Co_Hf defect in a free-standing 1T-HfS2 monolayer | HSE06 (remark: such values missed their lab check) | E(-2/-1) - E_VBM: 1.25 eV | E_CBM - E(-2/-1): 0.94 eV | absolute (-1/-2) transition level (vacuum level = 0): -5.81 eV
tungsten [Im-3m, no. 229], free-standing 1.19 nm thick (111) film, number of atomic layers N = 13 | PBEsol + non-self-consistent spin-orbit coupling on rescaled r2SCAN geometries | DOS at E_F: 0.656 states/(eV atom)
indium gallium zinc oxide [R3m, no. 160], boron replacing indium (B_In), host modeled as ordered, neutral charge state, relaxed off-site geometry similar to B_i + neighboring vacancy, 1E20 defects/cc | PBEsol (partly with r2SCAN force constants) + T-matrix and Boltzmann transport (remark: the same calculation in r2SCAN missed its lab check; the real, disordered material conducts heat much less well) | in-plane (⊥ c) lattice thermal conductivity at 300 K: 16.9 W m-1 K-1 | lattice thermal conductivity along the c axis at 300 K: 14.2 W m-1 K-1
Ruddlesden-Popper Sr2TiO4, (001) film at +3% biaxial strain, space group Fmm2 | r2SCAN+rVV10 (remark: not checked against measurements; functionals give different space groups) | average Sr bond length: 2.673 Å | smallest nearest-neighbor distance around Sr: 2.441 Å | effective coordination number of Sr: 8.2 | maximum deviation of strontium from its ideal crystallographic position: 0.09 Å | average Ti bond length: 1.968 Å | smallest nearest-neighbor distance around Ti: 1.916 Å
gaseous SiH2(OEt), name: ethoxodihydridosilicon | PBE0-D3(BJ)//ωB97X-D3(BJ) (remark: not checked against measurements) | vertical ionization energy: 8.02 eV | adiabatic IE: 6.99 eV | vertical electron affinity: 0.48 eV | electron affinity (adiabatic): 1.22 eV | VDE of the anion: 1.89 eV
(21-33) twin boundary in hcp Zr | PBEsol (remark: not checked against measurements; may depend on the cell's size) | work of separation per unit area: 3.16 J m⁻²
gas-phase dissociation ZnEt2(py)⁺ → ZnEt(py) + C2H5⁺, py: pyridine | ωB97M-V//ωB97X-D3(BJ) (remark: not checked against measurements) | ΔE_diss(0 K): 3.85 eV
gaseous Pt(PF3)4, name: tetrakis(trifluorophosphine)platinum | ωB97M-V//ωB97X-D3(BJ) (remark: not checked against measurements) | vertical ionization energy: 9.73 eV | adiabatic IE: 8.60 eV | electron affinity (adiabatic): 0.59 eV | VDE of the anion: 3.20 eV